{"compound": "an O vacancy with added F near the interface of amorphous Al2O3 on amorphous SiO2", "system": "0.5 Å into the amorphous Al2O3 from interface 2", "method": "HISS", "remark": "one site in one model; a metastable level in HSE06; the same calculation in HSE06 missed its lab check", "thermodynamic transition level ε(+1/0) relative to the valence band maximum of amorphous Al₂O₃ [eV]": 6.10, "thermodynamic transition level ε(0/-1) relative to the valence band maximum of amorphous Al₂O₃ [eV]": 4.73}